{"formula": "a-InZnO (In:Zn = 1:1)", "case": "Zn atom (bonded to 4 O; 2.94 Å from the defect) at interstitial H (charge -1; as H on metal; nearest metals In at 1.8 Å, In at 2.7 Å, Zn at 2.9 Å, In at 2.9 Å and Zn at 3.5 Å)", "xc": "LAK on r²SCAN geometries", "remark": "such values missed their lab check; a learned potential made the glass; the structure isn't a minimum in HSE06; usually not the lowest form at this charge", "⁶⁷Zn C_Q [MHz]": 24.4}
{"formula": "a-GaZnO (Ga:Zn = 2:1)", "case": "Ga atom (bonded to 4 O at 1.82 to 1.90 Å) (the 4th highest in coupling of 4 such), defect-free quenched configuration #7", "xc": "r2SCAN", "remark": "such values missed their lab check; a learned potential made the glass; the sign means little, as η is near 1", "nuclear quadrupole coupling constant C_Q of ⁷¹Ga [MHz]": -10.7, "EFG asymmetry parameter η": 0.97}
{"formula": "zinc blende AlN with Be on 4.17% of the cation sites and Si on 4.17% of the cation sites", "case": "stress-free, one quasi-random Al44Be2Si2N48 cell", "xc": "r2SCAN", "remark": "not checked against measurements", "relative energy with respect to the wurtzite phase [meV per formula unit]": 52.0}
{"formula": "exchange reaction GaF3(g) + SiCl4(g) → GaClF2(g) + SiCl3F(g)", "xc": "ωB97X-D3(BJ)", "ΔS‡ (298 K, 1 bar, singlet path, vs. separated reactants) [J/(mol K)]": -158.1, "vibrational zero-point component of Δ‡H on the singlet PES referenced to the separated reactants [kJ/mol]": 3.1}